formula; symmetry; method; remark; energy of formation [eV/atom]
ordered Sn0.5Ge0.5Se2; C2/m; optB86b-vdW; doubtful: it includes the strain energy of another functional's geometry; -0.24
Sn2TiSe6; R-3; DFT (LDA); doubtful: it includes the strain energy of another functional's geometry; -0.53